Simulation summary

LDA run on InGa₂AlAs₄ in P1, tin substituting for gallium (SnGa) (site 2 of 2), substituted fraction x = 1/8 finished: lattice constant a = 4.070 Å, lattice constant b = 7.064 Å, lattice constant c = 7.076 Å, mean distance from the doped site to its 4 nearest neighbours = 2.608 Å, change in volume per atom = 2.289 %
AM05 run on Fe₂Co₃PtNi₂ in Pmmm finished: density of states within about 0.4 eV of the Fermi level = 0.935 states/eV per atom, spin polarisation near the Fermi level = -43.26 %, largest spin moment on one atom = 2.792 μB